r2SCAN+U gives CrO14P4V in No. 1 a C11 of 167 GPa, a C12 of 55.5 GPa, a C13 of 39.3 GPa, a C22 of 130 GPa, a C23 of 71.0 GPa and a C33 of 113 GPa. r2SCAN gives Pd9Y2Zn in No. 123 a L* of 77, an a* coordinate in CIELAB color space of -4, a CIELAB b* of -7 and a chroma in the CIE L*a*b* colour space of 8. HSE06 predicts that Ba3C3IrN3 in No. 176 has a computed energy band gap of 1.14 eV. r2SCAN predicts that CaGeIn2 in No. 123 has a density of electronic states at ε_F of 0.42 per eV per atom. r2SCAN predicts that Ca3Au4In2Ga2 in P-3m1 has an intensity reflection coefficient at 450 nm of 62 %, an intensity reflection coefficient at 550 nm of 58 %, an intensity reflection coefficient at 633 nm of 53 % and an intensity reflection coefficient at 650 nm of 54 %. r2SCAN+rVV10 gives Ba6Br2ClP3 in No. 164 a m_e* of 0.48 m_0. r2SCAN gives InAlN2 in Pna21 a number of 5s electrons per indium atom in filled states of 0.7, a centroid of the occupied In 5s PDOS (E_VBM = 0) of -5.22 eV, a number of 5p electrons per indium atom in filled states of 1.0, a centroid of the occupied In 5p PDOS (E_VBM = 0) of -2.61 eV, a number of 3p electrons per aluminum atom in filled states of 0.9 and a centroid of the occupied Al 3p PDOS (E_VBM = 0) of -3.24 eV. r2SCAN gives CrNb5Ta2 in No. 55 an absolute local spin moment on Cr including SOC of 2.83 Bohr magnetons. r2SCAN gives Sb2Ti6Zn in No. 189 a formation energy of -0.42 eV/atom. r2SCAN gives CFeY2Zn in No. 123 a plasma energy of 2.64 eV, a Fermi-surface rms average of v_F of 2.83 ×10⁵ m/s, a λ × ρ_0 of 22.8 ×10⁻¹⁶ Ω m², a minimum unscreened plasma frequency of 2.11 eV, a maximum plasma frequency of 2.86 eV and a ρλ along the most favorable axis of 19.6 ×10⁻¹⁶ Ω m². HSE06 predicts that NbO6SrTe in No. 163 has a computed band gap in the presence of spin-orbit coupling of 0.00 eV. HSE06 predicts that AgCuSe in No. 62 has a computed direct gap E_g^dir of 0.83 eV and a computed band gap in the presence of spin-orbit coupling of 0.81 eV. r2SCAN predicts that CN3Sn4Zr8 in No. 164 has a number of 4d electrons per zirconium atom in filled states of 2.9, a centroid of the occupied Zr 4d PDOS (E_F = 0) of -2.97 eV, a number of 5s electrons per tin atom in filled states of 1.4, a centroid of the occupied Sn 5s PDOS (E_F = 0) of -7.85 eV, a number of 5p electrons per tin atom in filled states of 2.8 and a centroid of the occupied Sn 5p PDOS (E_F = 0) of -3.30 eV. r2SCAN gives Rh2TiGe in I4/mmm a volume per atom of 14.1 A^3/atom. r2SCAN predicts that Na2Cu2ZrSe4 in C2/m has a density of electronic states at ε_F of 0.052 per eV per atom. r2SCAN predicts that AgBa3In3 in No. 12 has a ⟨V_Bader⟩(Ba) of 33.2 Å³, a ⟨V_Bader⟩(Ag) of 31.0 Å³ and a ⟨V_Bader⟩(In) of 41.9 Å³. r2SCAN+rVV10 predicts that AuGeTe in Pmn21 has an intensity reflection coefficient at 450 nm of 51 %, an intensity reflection coefficient at 550 nm of 52 %, an intensity reflection coefficient at 633 nm of 51 % and an intensity reflection coefficient at 650 nm of 51 %. r2SCAN+rVV10 predicts that RbK4Cl5 in C2/m has a formation energy of -2.28 eV/atom. r2SCAN+rVV10 predicts that PtTe2 in Cmcm has a number of 5d electrons per platinum atom in filled states of 8.8, a centroid of the occupied Pt 5d PDOS (E_F = 0) of -3.85 eV, a number of 5s electrons per tellurium atom in filled states of 1.9, a centroid of the occupied Te 5s PDOS (E_F = 0) of -11.92 eV, a number of 5p electrons per tellurium atom in filled states of 4.1 and a centroid of the occupied Te 5p PDOS (E_F = 0) of -3.86 eV. r2SCAN gives O6Sr2TiZr in No. 99 an electronic band gap at the r2SCAN level without SOC of 2.35 eV. r2SCAN predicts that ErPdSi in Pmmn has a number of 5d electrons per erbium atom in filled states of 2.1, a centroid of the occupied Er 5d PDOS (E_F = 0) of -2.93 eV, a number of 4d electrons per palladium atom in filled states of 9.2, a centroid of the occupied Pd 4d PDOS (E_F = 0) of -3.89 eV, a number of 3p electrons per silicon atom in filled states of 3.0 and a centroid of the occupied Si 3p PDOS (E_F = 0) of -3.12 eV. r2SCAN predicts that the 121Sb Mössbauer resonance in BaRu4Sb12 in No. 204 has a Sb isomer shift relative to InSb of -0.35 mm/s, a Sb Mössbauer quadrupole coupling constant e²qQ of 7.94 mm/s, an electric field gradient V_zz at Sb of -18.1 ×10²¹ V/m² and a η_Q(Sb) of 0.58. r2SCAN gives OSn2Ti6 in No. 139 a magnetic moment per atom of 0.00 μB per atom. r2SCAN predicts that CaO3Pd in No. 74 has a formation energy of -1.61 eV/atom. r2SCAN predicts that Bi2MgTiO6 in P1 has a first-neighbor distance r(Ti–O) of 1.78 Å, a first-neighbor distance r(Mg–O) of 1.95 Å and a first-neighbor distance r(Bi–O) of 2.17 Å. r2SCAN gives GeSi2V5 in No. 140 an electric field gradient V_zz at Ge of 4.04 ×10²¹ V/m², a η_Q(Ge) of 0.00, an abs(C_Q) for Ge of 19.1 MHz, a maximum germanium nuclear quadrupole resonance (NQR) frequency of 3.19 MHz, an electric field gradient V_zz at Si of 1.83 ×10²¹ V/m² and a η_Q(Si) of 0.37. r2SCAN predicts that BaGa2Mg6 in No. 123 has a volume per atom of 24.4 A^3/atom. r2SCAN predicts that Y3Ag2 in Pbam has a volume per atom of 26.3 A^3/atom. r2SCAN+U gives BiCoO6Sb in No. 102 a magnetic moment per atom of 0.00 μB per atom. r2SCAN+rVV10 predicts that Ag6BaCl12 in No. 148 has a volume per atom of 23.7 A^3/atom. r2SCAN+U gives BiCuTeO6 in P42nm an abs(C_Q) for Cu of 145 MHz, a maximum copper nuclear quadrupole resonance (NQR) frequency of 72.6 MHz, an electric field gradient V_zz at Te of 4.53 ×10²¹ V/m² and a η_Q(Te) of 0.87. r2SCAN+rVV10 predicts that KLiNpBr6 in P-31c has a m*_DOS (electrons) of 18 m_0, a N_C (300 K) of 2e+21 cm⁻³, a separation between the lowest conduction band and the next one of the same spin of 0.00 eV, a m_dh* of 17 m_0, a N_V (300 K) of 1.7e+21 cm⁻³ and a separation of the two highest valence bands in the VBM spin channel of 0.00 eV.